Computed values

1. a free-standing (101) film of 8 cation layers cut from polar orthorhombic (Pca21) HfO2, polar axis c, bare: r2SCAN+rVV10 (remark: not checked against measurements; it may have no barrier to the lower form; only metastable; the k-mesh can miss a band edge) ionisation energy (polarization's positive face) 4.12 eV, ionisation energy (polarization's negative face) 6.75 eV, electron affinity (polarization's positive face) 1.88 eV, electron affinity (polarization's negative face) 4.51 eV, computed band gap (counting any surface states) 2.2 eV